Task: estimate the r2SCAN+rVV10//rev-vdW-DF2 result for the reaction AlH3(N(CH3)3)* → AlH3* + N(CH3)3* on Al-terminated D023-ZrAl3(110) (remark: this method puts whole depositions too far uphill).
Answer: reaction energy with each species adsorbed separately -0.21 eV

Task: estimate the r2SCAN+rVV10 result for an individual Ge atom on an uncovered AlN(101̄0) substrate.
Answer: minimum adatom–N distance in the ground-state adsorption geometry 2.20 Å, Δz from the clean surface's topmost atom, at the most stable binding site 1.63 Å, Bader charge at the lowest-energy site 0.09 e and Hirshfeld spin moment (absolute value) of the adsorbed atom at its global-minimum adsorption site 0.00 Bohr magnetons

Q: What does hybrid DFT (HSE06) give for Fᵢ in MgO₂Zn (space group Pmc2₁) (ordered alloy) (remark: a lower state may be missing; this method missed its lab check)?
A: The lower end of the stable charge-state range is -1 e.

Task: estimate the r2SCAN+rVV10 result for the reaction Te-O + NH3 → Te-NH2 + H-O of one molecule with one Te-O bond in amorphous TeO2 (at one 1.99 Å bond picked as typical, with the attacked Te bonded to 4 O, and the leaving O to 2 Te at an angle of 126° to the bond) (remark: a learned potential made the glass).
Answer: ΔZPE of the pre-reaction complex (vs. free molecule + bare glass) 0.14 eV

Task: estimate the rev-vdW-DF2 result for the band of the antisymmetric C-H stretch of CH2 bonded to C and Mo (one mode per cell) at the reacting site after the step O-MoCl4* + BEt3 → O-MoEtCl3* + BEt2Cl (earlier: MoCl5 binds at O-H and loses Cl as HCl) on α-cristobalite SiO₂(101) surface with 4.9 single silanol groups per nm² (simulation cell of 1.6 nm²) (remark: such values missed their lab check in r2SCAN+rVV10; the product may have lower forms).
Answer: vibrational frequency in the harmonic approximation 3070 cm^-1

Task: estimate the hybrid DFT (HSE06) result for the Ga_Mg–Ga_Mg complex in B1 magnesia (charge +1, spin 1/2, about C2v symmetry, nucleus: O with 1 Ga at 2.03 Å and 5 Mg at 2.12 to 2.20 Å, 3.67 Å from the atom with the most spin, mean of 2 alike) (remark: this charge is never the stable one).
Answer: p contribution to the site's PAW-sphere spin magnetisation 0.001 electrons

Task: estimate the ωB97M-V//ωB97X-D3(BJ) result for gaseous Mn(OH)(Me-amd)⁺ (quintet, cation of: (N,N'-dimethylacetamidinato)(hydroxo)manganese).
Answer: quintet → septet electronic energy change ΔE_el 0.30 eV

Q: What does r2SCAN+rVV10 give for a (110)-oriented SrTiO₃/SrZrO₃ perovskite superlattice (period of 1 + 3 cation planes, relaxed to zero stress) (remark: not checked against measurements)?
A: The ΔE vs. 0.25 SrTiO₃ (perovskite) + 0.75 SrZrO₃ (perovskite) is 58.9 meV per formula unit.

Task: estimate the DFT-PBEsol result for Ni at the coincidence interface of Rh(111) with N-terminated WC-type TaN(0001) (one solute atom per 1.00 nm², matched at 16:13 surface cells, rotated by 13.9°, TaN strained by 1.5% and 1.5%) (remark: not checked against measurements; an idealized interface, with no sites tried inside the TaN).
Answer: segregation energy at the most stable site, relative to a substitutional site in bulk Rh (negative = favorable segregation) -0.43 eV

Q: What does DFT (r2SCAN) give for an O vacancy in amorphous In-W oxide (In:W = 14:1) (18 sampled sites that can trap electrons, Fermi level at the conduction band minimum) (remark: a learned potential made the glass; not checked against measurements; single trapped electrons weren't searched, and may be lower in hybrids)?
A: The proportion of sites with equilibrium charge state +2 is 94 % and the proportion of sites with equilibrium charge state 0 is 6 %.

Q: What does r2SCAN+rVV10 with PBEsol's Born charges and ε∞ give for La/W co-substituted rutile TiO₂ (2 La and 1 W per 16 f.u., each replacing one Ti) (most stable of the configurations considered, sp. gr. P1, a ≤ b (ideal rutile axes), single domain at 0 K, cell fixed at its stress-free shape and volume) (remark: this method missed its lab check; the rutile cell is partly reconstructed; the rutile cell can't hold a distortion that may lower it; the cell is polar, so this may be a frozen ferroelectric's response; undoped rutile TiO2 comes out much too soft)?
A: The static relative permittivity ε_r (lowest principal value) is 28.4, the intermediate principal static dielectric constant is 58.8 and the largest principal zero-frequency dielectric constant is 75.0.

Q: What does HSE06-D3(BJ)//r2SCAN+rVV10 give for a neutral Sn atom on Al's site in clean AlN(101̄0) surface (surface supercell of 1.23 nm²) (remark: r2SCAN+rVV10 missed its lab check; the reference's carrier lies at the surface, so it depends on that one's depth)?
A: The surface segregation energy from the 6th atomic layer, negative if favorable is -2.76 eV, the segregation energy from the sixth atomic layer to the second atomic layer, negative if favourable is -1.05 eV, the segregation energy from the sixth atomic layer to the third atomic layer, negative if favourable is -0.40 eV and the E_seg, 6th → 4th layer (negative if favorable) is -0.43 eV.

Task: estimate the DFT (r2SCAN) result for the C_O–Nb_Zr complex in baddeleyite (zirconium oxide) (charge -1, on the O site with 4 Zr at 2.15 to 2.27 Å, atom: C with 1 Nb at 1.93 Å and 3 Zr at 2.20 to 2.28 Å, part of the defect).
Answer: net Bader charge on C in the ground state -1.60 e

Q: What does r2SCAN+rVV10 give for XeF2 adsorbed on bare wurtzite ZnO(10-10) (coverage 0.75 per nm², intact) (remark: at best metastable, as a reacted form is lower in r2SCAN+rVV10)?
A: The surface deformation energy is 0.12 eV, the ΔE_def of the adsorbate is 0.07 eV, the interaction energy (E_int) of the distorted fragments, adsorbate and surface is -1.07 eV, the dispersion component of the adsorption energy from the nonlocal correlation functional is -0.23 eV, the ΔZPE_ads is 0.01 eV and the maximum adsorbate vibrational wavenumber (harmonic approximation) is 536 cm^-1.

Task: estimate the DD-r2SCAN result for the N_O–Vac_O complex in m-hafnium dioxide (at O sites with 3 Hf neighbors (average 2.08 Å) and 3 Hf neighbors (average 2.08 Å), spin moment 0 μB in the +3 charge state and 1 μB in the +2 charge state, with the +2 charge state in a metastable structure) (remark: one charge is never the lowest (negative U); such values missed their lab check).
Answer: vertical emission energy for recombination of a conduction band electron with the defect in charge state +3 1.18 eV and vertical defect-to-conduction-band transition energy, initial charge +2 3.71 eV

Q: What does optB88-vdW//rev-vdW-DF2 give for HN(CH₃)₂* → N(CH₃)₂* + H* on the Ni/Si-terminated NiSi(010) surface (lattice parameters b < a < c) (remark: not checked against measurements)?
A: The reaction energy with each species adsorbed separately is -0.24 eV.

Q: What does HSE06 (relaxed in HSE06) give for interstitial F in amorphous In-Ga-Zn oxide (In:Ga:Zn = 4:2:3) (at a site where it rests at charge -1 as a fluoride ion, with F bonded to Zn at 2.05 Å, In at 2.19 Å, In at 2.31 Å, Fermi level at the conduction band minimum, against ½F2) (remark: a learned potential made the glass; not checked against measurements; one site in one model; includes a lasting rearrangement of the glass)?
A: The E^f (q = -1) is -3.90 eV.

Task: estimate the HSE06 ΔSCF on r2SCAN geometries result for a hydroxyl's O at an O vacancy holding two H (charge +2) in amorphous In-Zn oxide (In:Zn = 2:1) (remark: a learned potential made the glass; some sites include a lasting rearrangement of the glass).
Answer: 1σ scatter in ΔE_B(O 1s) over 8 sites 0.35 eV

Q: What does transition-state theory on r2SCAN+rVV10 give for the reaction C=C + NH3 → C(NH2)-CH of one molecule with one C=C bond in hydrogenated amorphous carbon (a-C:H) with 36% H (modelled as C96H54) (at one 1.34 Å bond picked as typical, with the attacked C bonded to 1 H and 2 C, and the double bond's other C to 3 C at angles of 117° and 126° to the bond) (remark: not checked against measurements; the glass is a bond-switching model; may be several orders of magnitude too high; no tunnelling or back reaction)?
A: The intrinsic rate constant at 25 °C with the molecule in place at the bond (log10 of the value in s⁻¹) is -30.2 and the common logarithm of the rate per bond in s⁻¹ at sorption equilibrium with 1 bar of gas at 25 °C is -49.9.

Task: estimate the TASK result for a vacant Si site near the interface between a SiO₂ overlayer and Si₀.₇₅Ge₀.₂₅(110) constrained to the in-plane lattice of Si (0.8 Å from interface 2 on the Si₀.₇₅Ge₀.₂₅ side, at a site with 1 O and 3 Si nearest neighbours) (remark: one site in one model; includes a wider rearrangement of the stack; not converged with the cell's size; the same calculation in HSE06 missed its lab check).
Answer: effective correlation energy U for defect charge q = -1 0.61 eV

Task: estimate the hybrid DFT (HSE06) result for Mn_Hf in hafnium zirconate (space group Pc) (polar orthorhombic phase, Hf and Zr in alternate (001) planes, charge +1, spin 2, about C1 symmetry, nucleus: Mn with 6 O at 1.87 to 1.99 Å, part of the defect and with the most spin) (remark: transition-metal guests' couplings missed their lab check; a state with opposed spins is lower; the ground state is unsure; the orbital term is left out, and may be large).
Answer: isotropic hyperfine constant a of ⁵⁵Mn -99.7 MHz and axial hyperfine constant b(⁵⁵Mn) (A∥ = A_iso + 2b) -6.09 MHz

Q: What does RPBE on r2SCAN+rVV10 geometries give for one K atom on free-standing 1H-MoS₂ single layer with one column of S (upper and lower) substituted by O (remark: the same calculation in r2SCAN+rVV10 missed its lab check)?
A: The binding strength at the deepest site, measured from the isolated atom (positive if bound) is 1.59 eV, the saddle-point energy for passing through, measured from the free-atom limit is 8.16 eV, the ΔE_min (ref. adatom on pristine sheet) is -0.37 eV and the transition-state energy of through-layer migration, adatom on the pristine layer as reference is 9.38 eV.

Task: estimate the DFT (r2SCAN) result for a Zn atom (bonded to 4 O; 3.03 Å from the defect) at an O vacancy (charge +2; the missing O was bonded to 4 Zn; nearest metals Zn at 1.5 Å, Zn at 1.9 Å, Zn at 2.8 Å, Zn at 2.9 Å and Zn at 3.0 Å) in amorphous In-Zn oxide (In:Zn = 1:3) (remark: not checked against measurements; a learned potential made the glass; includes a lasting rearrangement of the glass; without the cell's charged background, about 0.2 eV higher per unit of positive charge; with the core hole its sign may differ).
Answer: initial-state chemical shift of the Zn 1s binding energy from its mean in the defect-free film 0.10 eV and initial-state ΔBE(Zn 1s) vs. the same atom without the defect 0.44 eV

Task: estimate the optB86b-vdW on r2SCAN geometries result for Be_Al in vanadium aluminium carbide (space group P6₃/mmc) (remark: not checked against measurements).
Answer: Be impurity formation energy, referenced to bulk Be and bulk Al 0.99 eV